DFT results

formula & symmetry & system & functional & remark & result & lab value \\
\hline
BaMg2Bi2 & I4/mmm & (101) surface, 4.4 Å film & DFT-HSE06 & - & conduction band minimum below the vacuum level 2.97 eV & - \\
rhombohedral Sb & - & point defect Pd_Sb, on 1 of 32 sublattice sites & HISS & - & D(E) averaged from about 0.4 eV below to about 0.4 eV above E_F 0.238 states/eV per atom & - \\
CsI6RbSn & F-43m, cubic & point defect Ga_Sn, on 1 of 4 sublattice sites & SevenNet-0 (machine-learned potential) & - & substitution energy 0.34 eV & - \\
AsCa4H4P3Zn4 & Cm, monoclinic & - & DFT-r2SCAN & - & average distance between P and its 3 nearest neighbours 2.407 Å; average distance between As and its 3 nearest neighbours 2.466 Å & - \\
FrRb3Te2 & P-4m2, tetragonal & - & DFT (LDA) & - & calculated largest energy gap near the Fermi level 1.365 eV; calculated E_gap (HOMO-LUMO) 1.365 eV & - \\
Nb6TaMo4Ti & Immm & - & DFT-r2SCAN & - & D(E) averaged from about 0.4 eV below to about 0.4 eV above E_F 0.977 states/eV per atom; ΔE_mix vs. Immm Nb6Mo5Ti and Immm Nb6Ta5Ti -0.183 meV atom⁻¹ & - \\
AuIr27Rh4 & Cmmm, orthorhombic & - & DFT-HSE06 & - & D(E) averaged from about 0.4 eV below to about 0.4 eV above E_F 0.703 states/eV per atom & - \\
Ba2SeTe (010) surface & Pmmn, orthorhombic & d_slab = 10.2 Å & GW (G0W0 from PBE) & - & calculated E_gap 3.15 eV & - \\
C4Ta2TiW (100) surface & I-4m2, tetragonal & d_slab = 4.4 Å & DFT-r2SCAN & - & calculated E_gap 0.00 eV & - \\
Hf2MoRu & P4/mmm & Au substituting for Ru, 1 in 8 & WC & doubtful: it includes the strain energy of another functional's geometry & substitution energy 0.35 eV & - \\
anatase-type ZrO2 & I41/amd & (110) surface, 7.1 Å film & DFT (LDA) & doubtful: it includes the strain energy of another functional's geometry & surface energy γ 1.87 J m-2 & ZrO2 (monoclinic, P21/c): mean surface energy 2.9 J/m² (surface enthalpy, hydrated surface, averaged over facets, calorimetry on nanoparticles) \\
HfZrSSe3 & - & neutral Zr vacancy in a sheet, 48-atom cell & DFT-PBEsol & doubtful & E_vac − E_VBM 5.72 eV & - \\